Simulation summary

| formula | system | method | remark | thermodynamic transition level ε(+1/0) relative to the valence band maximum of amorphous HfO2 [eV] |
|---|---|---|---|---|
| V_O near the a-HfO2/a-Al2O3 interface | site in the amorphous HfO2 film, 3.0 Å off interface 2, CN = 2 (Hf) | TASK | one site in one model; the same calculation in HSE06 missed its lab check | 3.79 |